Task: estimate the binary-encounter-Bethe (BEB) theory on G0W0 levels//ωB97X-D3(BJ) result for gaseous GeCl2(OMe2) (name: dichloro(dimethyl ether)germanium) (remark: not checked against measurements).
Answer: electron energy at the peak of the ionization cross section 69 eV

Task: estimate the DFT-PBEsol result for the band of the antisymmetric Zr-O stretch of OH bonded to two Zr (2 modes per cell) at the reacting site after the step O-H* + HfCl4 → O-HfCl3* + HCl on (001) facet of monoclinic ZrO2 hydroxylated to 7.5 bridging OH sites per nm² (1.1 nm² supercell) (remark: not checked against measurements; the product may have lower forms; less sure, as it couples to atoms that were held).
Answer: infrared intensity (per cell, field normal to the surface) 11 km/mol

Q: What does B2GP-PLYP-D3(BJ)//ωB97X-D3(BJ) give for the gas-phase dissociation Ge(OH)(iPr-amd) → Ge(OH) + iPr-amd (iPr-amd: N,N'-diisopropylacetamidinato) (remark: not checked against measurements)?
A: The bond dissociation energy at 0 K is 3.93 eV.

Task: estimate the r2SCAN+rVV10 result for (Nb, N) co-substituted perovskite SrZrO3 (1 Nb on Zr sites and 1 N on O sites per 8 formula units) (minimum-energy configuration among those sampled, fully optimized, P1 symmetry, a ≤ b ≤ c in pseudocubic notation) (remark: this method missed its lab check; the cell is polar, so this may be a frozen ferroelectric's response).
Answer: soft-mode frequency along a 120 cm-1, soft-mode frequency along b 202 cm-1, soft-mode frequency along c 216 cm-1, soft-mode share of the ionic permittivity along a 0.17, soft-mode share of the ionic permittivity along b 0.19 and soft-mode share of the ionic permittivity along c 0.15

Task: estimate the DFT-r2SCAN result for substitutional Ba on the Hf site neighboring a H interstitial in baddeleyite-type HfO2 (total magnetic moment 1 μB for q = 0 and 0 μB for q = -1, metastable configuration at q = -1) (remark: one charge is never the lowest (negative U); such energies were too low in their lab check).
Answer: vertical emission energy if radiative (electron capture at charge 0) 2.41 eV

Q: What does HSE06 on r2SCAN geometries give for an O atom (bonded to 2 In, 1 Ga and 1 Zn at 1.93 to 2.17 Å) in amorphous oxide with a metal composition of In:Ga:Zn = 3:2:1 (quenched structure 3, no defects) (remark: such values missed their lab check; a learned potential made the glass)?
A: The quadrupole coupling C_Q of ¹⁷O is 2.71 MHz.

Task: estimate the r2SCAN on r2SCAN+rVV10 geometries result for one He atom in GeSe2 in non-crystalline form (closest guest–host pair He···Se at 2.82 Å, in one cell's bottleneck centred 2.46 Å from the nearest atom of the glass without the guest) (remark: not checked against measurements; a learned potential made the glass).
Answer: barrier to permeation (highest point of the easiest path through the glass, relative to the free gas) 0.27 eV and barrier to diffusion (highest point of the easiest path through the glass, relative to the lowest site) 0.27 eV

Task: estimate the r2SCAN+rVV10 result for the reaction Zr-O + H2 → Zr-H + H-O of one molecule with one Zr-O bond in amorphous Zr2Al2O7 (at one 2.21 Å bond picked as typical, with the attacked Zr bonded to 7 O, and the leaving O to 2 Al and 1 Zr at angles of 97° and 139° to the bond) (remark: a learned potential made the glass).
Answer: zero-point correction to the energy of the molecule beside the bond before it reacts (relative to the free gas and the empty glass) 0.21 eV